Computed values

| Formula | Case | Theory | Remark | Result |
|---|---|---|---|---|
| reconstructed clean β-Si₃N₄(0001) | one impact of a neutral 50 eV Ar atom, incident at 75° from the normal, on a line that passes 0.98 Å from N at the top and 1.38 Å from Si 0.6 Å below the top, slab at 0 K, depths below the host's highest atom, negative above it | r²SCAN molecular dynamics | one trajectory, not a mean | projectile kinetic energy E_k at time 0.8 fs 50.00 eV; projectile kinetic energy E_k at time 5 fs 49.99 eV; projectile kinetic energy E_k at time 9.2 fs 49.97 eV; projectile kinetic energy E_k at time 13.4 fs 49.97 eV; projectile kinetic energy E_k at time 17.6 fs 49.97 eV; projectile kinetic energy E_k at time 21.8 fs 49.90 eV |
| fluorinated monoclinic HfO2(-111), with 18.3 F per nm², after adding 3.1 HF per nm² | one impact of a neutral 25 eV Ar atom, normal incidence, b = 1.60 Å and 0.76 Å to F atoms at 2.5 Å and 3.6 Å below the top respectively, T_s = 0 K, depth counted from the highest atom of the host, positive below | r²SCAN molecular dynamics | the total energy wasn't well conserved; one trajectory, not a mean | projectile kinetic energy E_k at time 364.4 fs 2.09 eV |